{"compound": "amorphous In-Ga-Zn-O (In:Ga:Zn = 1:1:4)", "system": "O atom (bonded to 1 Ga and 2 Zn; 3.07 Å from the defect) at interstitial H (charge +1; as a hydroxyl; nearest metals Zn at 2.4 Å, Zn at 2.4 Å, Zn at 2.4 Å, Zn at 2.6 Å and In at 2.7 Å)", "method": "LAK on r²SCAN geometries", "remark": "such values missed their lab check; a learned potential made the glass; includes a lasting rearrangement of the glass", "quadrupole coupling C_Q of ¹⁷O [MHz]": 4.61}
{"compound": "subsurface N interstitial at the Si-terminated IrSi(011) surface", "system": "b < a < c, N adlayer at 5.1 nm⁻² (4/cell), most weakly held adatom, most stable site in the 2.15–4.3 Å depth range, coadsorbed atoms left on the surface", "method": "rev-vdW-DF2", "remark": "this method missed its lab check on pure metals; the layer reconstructs the surface, and other reconstructions may be lower; a whole plane shifted sideways, so it may depend on the slab's size; reference state: metastable, as a structure with two adatoms bonded lies lower", "energy relative to N on the surface [eV]": 0.77}
{"compound": "near-interfacial O vacancy in the am-Al2O3/SnO(001) heterostructure", "system": "a-Al2O3, distance to interface 2: 2.6 Å, site coordination: 3 Al, E_F = E_VBM(SnO), reference: O2 molecule", "method": "HSE06+D3(BJ)", "remark": "one site in one model; a lower structure may be missing; not checked against measurements", "formation energy (charge +2) [eV]": 5.89}
{"compound": "amorphous In-Zn oxide (In:Zn = 1:2)", "system": "In atom (with a share of the trapped electrons; neighbours O at 2.14, 2.20, 2.22, 2.30 and 2.53 Å; nearest metal In at 2.93 Å; 2.17 Å from the defect) at an O vacancy holding one H (charge -1; as H on metal; the missing O was bonded to 2 In and 2 Zn; nearest metals In at 1.9 Å, Zn at 2.1 Å, Zn at 2.1 Å, In at 2.2 Å and Zn at 3.5 Å)", "method": "HSE06 ΔSCF on r²SCAN geometries", "remark": "not checked against measurements; a learned potential made the glass; it may ionize in a larger cell; metals trap two of the electrons, and in HSE06 such forms are almost never as stable as charge +1; without the cell's charged background, about 0.2 eV higher per unit of positive charge", "core-level In 3d binding-energy shift (relative to its element's mean in the defect-free film) [eV]": -0.88}
{"compound": "hydroxylated m-HfO2(001) slab with 7.6 bridge-bonded OH per nm² of surface", "system": "surface Hf atom (bonded to 6 O, and to Cl of the adsorbate; 1.1 Å below the adsorbate-free surface's top heavy atom) beside intact adsorbed AlCl3, 0.95 nm⁻² coverage", "method": "PBEsol ΔSCF on r²SCAN+rVV10 geometries", "remark": "its lab check passed, but had no case like this; at best metastable, as a reacted form is lower; less sure for a transition metal in a compound", "core-level Hf 4f7/2 binding-energy shift (relative to the substrate's own line) [eV]": 0.40}
{"compound": "Ru2Al3", "space_group": "I4/mmm", "system": "W_{Al}, most stable of the symmetry-inequivalent sites", "method": "optB86b-vdW on r²SCAN geometries", "remark": "not checked against measurements", "solution energy (against bulk W and bulk Al) [eV]": 0.96}
{"compound": "bare Ir(111) substrate", "system": "ordered monolayer of the thiol C6H6S (R-SH → RS* + ½ H2, R = phenyl), packing density 3.93 molecules/nm², 2 per supercell", "method": "rev-vdW-DF2", "remark": "not checked against measurements; a thicker slab probably binds a little more strongly", "reaction energy per molecule (from the uncoated surface and the gas, negative if favourable) [eV]": -1.94, "reaction energy per area (from the uncoated surface and the gas, negative if favourable) [eV/nm²]": -7.6}
{"compound": "Zn/Si co-substituted AlN in the layered hexagonal phase, kept flat, with cation-site fractions of 16.7% and 16.7%, respectively", "system": "ε_xx = ε_yy = +2% referred to the wurtzite phase's (0001) plane, one SQS realization, Al32Zn8Si8N48", "method": "HSE06 on r²SCAN+rVV10 geometries", "remark": "not checked against measurements", "energy relative to the wurtzite film [meV per formula unit]": 384.1}
{"compound": "gas-phase dissociative electron attachment e⁻ + BMe2(acac) → BMe2⁻ + acac", "system": "acac: acetylacetonato", "method": "CCSD(T)//ωB97X-D3(BJ)", "remark": "not checked against measurements", "thermochemical threshold energy at 0 K [eV]": 5.48}
{"compound": "Mo(110)/a-Al2O3/Mo(110) stack with 6.2 extra O atoms per nm²", "system": "added N atom (bonded to 1 Al at 1.85 Å and 3 Mo at 1.97 to 2.04 Å; 1.0 Å outside the electrode's outer plane) at N on O's site (1.0 Å outside the electrode's outer plane) in a stack", "method": "r²SCAN ΔSCF", "remark": "atoms' shifts narrowly missed their lab check; one small model of the interface; the stack has a lower, rebuilt form; includes a wider rearrangement of the stack; atoms move off their sites; the oxide's binding energies are probably too high", "core-level N 1s binding energy (from the Fermi level, calibrated to one measured line) [eV]": 396.30}
{"compound": "diffusion of the pair of substitutional Sn and a vacancy on Si sites along the (112)[1-10] symmetric tilt grain boundary in C11b MoSi2", "method": "r2SCAN", "remark": "not checked against measurements", "segregation energy from the same defect in bulk MoSi2 (negative if bound) [eV]": -3.18}
{"compound": "cubic yttrium(III) oxide", "system": "Ca_{Y}–N_{O}, charge +1, spin 1/2, on the Y site with 6 O at a mean 2.28 Å, about C1 symmetry, nucleus: Y with 6 O at 2.24 to 2.35 Å, 5.01 Å from the atom with the most spin", "method": "DD-PBE0 on HSE06 geometries", "net spin on the atom (in its Voronoi cell) [electrons]": 0.001}
{"compound": "Si vacancy near the SiO2/relaxed Si0.75Ge0.25(001) interface", "system": "distance into Si0.75Ge0.25 from interface 1: 7.9 Å, first coordination shell of 1 Ge and 3 Si", "method": "TASK", "remark": "one site in one model; one charge is only metastable; the same calculation in HSE06 missed its lab check", "transition level above valence band of Si0.75Ge0.25 (+2/+1) [eV]": -0.52, "transition level above valence band of Si0.75Ge0.25 (+1/0) [eV]": -0.22}
{"compound": "wet-etch step in which HF2⁻(aq) cleaves the Si-Si bond of SiH3-SiH3 (cluster model of Si)", "system": "6 extra explicit H2O, [etchant] = 1 M, direct route, no adduct", "method": "ωB97M-V/SMD//B3LYP-D4", "remark": "this method missed its lab check", "Gibbs energy barrier at 25 °C (largest rise from the reactants or any minimum reached first) [kJ/mol]": 103.9, "log10 of the Eyring rate per bond in s⁻¹ (25 °C, 1 mol/L of etchant)": -5.4, "log10 of the second-order Eyring rate constant per bond in L mol⁻¹ s⁻¹ (25 °C, dilute limit)": -5.4}
{"compound": "a-InZnO (In:Zn = 2:1)", "system": "O atom (bonded to 3 In and 1 Zn; to 2 In and 1 Zn without the defect; 2.60 Å from the defect) at an O vacancy holding one H (charge +1; as H on metal; the missing O was bonded to 3 In and 1 Zn; nearest metals Zn at 2.0 Å, In at 2.1 Å, In at 2.2 Å, In at 2.8 Å and In at 3.5 Å)", "method": "r2SCAN", "remark": "such values missed their lab check; a learned potential made the glass", "quadrupole coupling C_Q of ¹⁷O [MHz]": 3.14, "field-gradient asymmetry η": 0.71}
{"compound": "amorphous In-Ga-Zn oxide (In:Ga:Zn = 10:1:1)", "system": "In atom (bonded to 5 O at 2.06 to 2.19 Å), defect-free, quenched sample 7", "method": "r²SCAN with semicore states", "remark": "such values missed their lab check, which had only other elements; a learned potential made the glass", "quadrupole coupling C_Q of ¹¹⁵In [MHz]": 201}